DFT results

Task: estimate the hybrid DFT (HSE06) result for YCoSi₂ (Cmcm, No. 63) (remark: not checked against measurements).
Answer: ballistic conductance per area (across the (111) plane) 0.680 ×10¹⁵ S/m² and ballistic conductance per area (mean over all planes) 0.583 ×10¹⁵ S/m²